Computed values

rhombohedral Ta₅Mo₂ [R3̄m] / PET-OMat-S (machine-learned potential) / lowest Γ-point phonon frequency excluding acoustic modes (imaginary reported as negative): 106.2 cm⁻¹
cubic Fe₃In [Fm3̄m] / DFT-r2SCAN (remark: without LO-TO splitting) / top zone-centre optical mode: 257 cm⁻¹
Ba3CdO4 [Cmmm], on the lattice of Ba3SrO4 / MGGAC / effective mass of electrons: 0.37 m_e
MoRu2Ni [P4/mmm], +1.6% uniaxial strain along [100] / DFT-PBEsol / atomic volume: 13.1 Å^3/atom